{"formula": "hydroxylated (1̄11) surface of monoclinic HfO₂ with 2.3 terminal and 2.3 bridging OH groups per nm²", "case": "surface O atom (bonded to Hf, and to Hf of the adsorbate; accepting an H bond from O; level with the adsorbate-free surface's top heavy atom) beside the adsorbed product of the step O-Hf(NEtMe)3* + H2O → O-Hf(NEtMe)2(OH)* + HNEtMe (earlier: Hf(NEtMe)4 binds at O-H and loses NEtMe as HNEtMe), coverage = 0.76/nm2", "xc": "r²SCAN ΔSCF on r²SCAN+rVV10 geometries", "remark": "its lab check passed, but had no case like this; the product may have lower forms", "core-level O 1s binding energy (from the vacuum level of the adsorbate-free surface, calibrated to one measured line) [eV]": 535.11, "core-level O 1s binding-energy shift (relative to the substrate's own line) [eV]": -0.10, "initial-state part of the O 1s shift (relative to the substrate's own line) [eV]": -0.17, "final-state (screening) part of the O 1s shift (relative to the substrate's own line) [eV]": 0.07}
{"formula": "hydroxylated (0001) surface of α-Al₂O₃ with a bridging OH density of 15.3 nm⁻²", "case": "surface O atom (bonded to 2 Al, and to Si of the adsorbate; 0.1 Å above the adsorbate-free surface's top heavy atom) beside the adsorbed product of the step O-H* + SiH2I2 → O-SiH2I* + HI, coverage = 0.73/nm2", "xc": "r²SCAN ΔSCF on r²SCAN+rVV10 geometries", "remark": "its lab check passed, but had no case like this; the product may have lower forms", "core-level O 1s binding energy (from the vacuum level of the adsorbate-free surface, calibrated to one measured line) [eV]": 535.34, "core-level O 1s binding-energy shift (relative to the substrate's own line) [eV]": 1.10, "initial-state part of the O 1s shift (relative to the substrate's own line) [eV]": 0.86, "final-state (screening) part of the O 1s shift (relative to the substrate's own line) [eV]": 0.24}
{"formula": "SiO₂ (amorphous, 4.1 surface OH per nm²)", "case": "O atom (in a molecule with no bond to the surface; bonded to H and P; donating an H bond to O) of intact adsorbed BuPO3H2, coverage = 0.69/nm2", "xc": "HSE06 ΔSCF on r²SCAN+rVV10 geometries", "remark": "its lab check passed, but had no case like this; one small patch, and a learned potential made the glass; the surface is metastable, as it has a lower form", "core-level O 1s binding energy (from the vacuum level of the adsorbate-free surface, calibrated to one measured line) [eV]": 538.83, "core-level O 1s binding-energy shift (relative to the substrate's own line) [eV]": 0.66}
{"formula": "clean AlN(101̄0) surface", "case": "O atom (in C5H7O2; bonded to C, and to Al of the surface; O-C 1.37 Å, O-surface Al 1.75 Å) of reacted acetylacetone (enol) (split into C5H7O2 (on Al and N) and H (on N)), coverage = 1.08/nm2", "xc": "r²SCAN ΔSCF on r²SCAN+rVV10 geometries", "remark": "its lab check passed, but had no case like this; other products may be lower", "core-level O 1s binding energy (from the vacuum level of the adsorbate-free surface, calibrated to one measured line) [eV]": 535.92}
{"formula": "OH-terminated anatase TiO₂(001) (4.7 terminal OH nm⁻²)", "case": "surface O atom (bonded to Ti, and to Zn of the adsorbate; accepting an H bond from O; 0.1 Å below the adsorbate-free surface's top heavy atom) beside the adsorbed product of the step O-H* + ZnEt2 → O-ZnEt* + C2H6, coverage = 0.78/nm2", "xc": "r²SCAN ΔSCF on r²SCAN+rVV10 geometries", "remark": "its lab check passed, but had no case like this; the real surface's full reconstruction is left out; the product may have lower forms", "core-level O 1s binding energy (from the vacuum level of the adsorbate-free surface, calibrated to one measured line) [eV]": 535.65, "core-level O 1s binding-energy shift (relative to the substrate's own line) [eV]": 0.00, "initial-state part of the O 1s shift (relative to the substrate's own line) [eV]": -0.37, "final-state (screening) part of the O 1s shift (relative to the substrate's own line) [eV]": 0.37}
{"formula": "amorphous InGaZnO4 with 6.9 OH per nm²", "case": "surface O atom (bonded to Ga and In; accepting an H bond from N; 1.2 Å below the adsorbate-free surface's top heavy atom) beside reacted Sn(NMe2)4 (turned into C8H25N4Sn (with H from the slab, on Ga and O)), coverage 0.86 per nm²", "xc": "HSE06 ΔSCF on r²SCAN+rVV10 geometries", "remark": "its lab check passed, but had no case like this; one small patch, and a learned potential made the glass; the surface is metastable, as it has a lower form; other products may be lower", "core-level O 1s binding energy (from the vacuum level of the adsorbate-free surface, calibrated to one measured line) [eV]": 534.62, "core-level O 1s binding-energy shift (relative to the substrate's own line) [eV]": 0.08}
{"formula": "hydroxyl-terminated beta-Ga₂O₃ (010) surface carrying 5.8 OH/nm² at terminal sites and 5.8 OH/nm² at bridging sites", "case": "surface O atom (bonded to H and Ga; accepting 2 H bonds from O; 0.6 Å below the surface's top heavy atom; one of 2 alike)", "xc": "r²SCAN ΔSCF on r²SCAN+rVV10 geometries", "remark": "its lab check passed, but had no case like this", "core-level O 1s binding energy (from the vacuum level, calibrated to one measured line) [eV]": 536.90, "core-level O 1s binding-energy shift (relative to the substrate's own line) [eV]": 1.16, "initial-state part of the O 1s shift (relative to the substrate's own line) [eV]": 0.12, "final-state (screening) part of the O 1s shift (relative to the substrate's own line) [eV]": 1.04}
{"formula": "Si(100)-(2×1) with two H atoms per dimer, one at each end", "case": "O atom (in C5H9O2; bonded to C, and to Si of the surface; accepting an H bond from O) of reacted acetylacetone (enol) (turned into C5H9O2 (with H from the slab, on Si)), coverage = 0.85/nm2", "xc": "PBEsol ΔSCF on r²SCAN+rVV10 geometries", "remark": "other products may be lower", "core-level O 1s binding energy (from the vacuum level of the adsorbate-free surface, calibrated to one measured line) [eV]": 536.41}
{"formula": "TiN(001)/a-HfO₂/TiN(001) MIM structure with 5.2 added oxygen atoms per nm²", "case": "O atom (bonded to 3 Hf at 1.99 to 2.15 Å; 4.1 Å into the amorphous HfO2 from the electrode's outer plane) in a stack", "xc": "LAK ΔSCF on r²SCAN geometries", "remark": "atoms' shifts narrowly missed their lab check; one small model of the interface; the stack has a lower, rebuilt form; the oxide's binding energies are probably too high", "core-level O 1s binding energy (from the Fermi level, calibrated to one measured line) [eV]": 529.58}
{"formula": "hydroxylated (001) surface of monoclinic ZrO₂ with 7.5 bridging OH groups per nm²", "case": "surface O atom (bonded to 2 Zr, and to Hf of the adsorbate; 0.7 Å below the adsorbate-free surface's top heavy atom) beside the adsorbed product of the step O-H* + HfCl4 → O-HfCl3* + HCl, coverage = 0.93/nm2", "xc": "r²SCAN ΔSCF on r²SCAN+rVV10 geometries", "remark": "its lab check passed, but had no case like this; the product may have lower forms", "core-level O 1s binding energy (from the vacuum level of the adsorbate-free surface, calibrated to one measured line) [eV]": 534.81, "core-level O 1s binding-energy shift (relative to the substrate's own line) [eV]": -0.21, "initial-state part of the O 1s shift (relative to the substrate's own line) [eV]": -0.32, "final-state (screening) part of the O 1s shift (relative to the substrate's own line) [eV]": 0.11}
{"formula": "TiN(001)/a-SiO₂/TiN(001) MIM structure with 1.7 added oxygen atoms per nm²", "case": "O atom (bonded to 2 Si at 1.64 to 1.68 Å and 1 Ti at 2.49 Å; 2.4 Å into the amorphous SiO2 from the electrode's outer plane) in a stack", "xc": "r²SCAN ΔSCF", "remark": "atoms' shifts narrowly missed their lab check; one small model of the interface; the oxide's binding energies are probably too high", "core-level O 1s binding energy (from the Fermi level, calibrated to one measured line) [eV]": 533.43}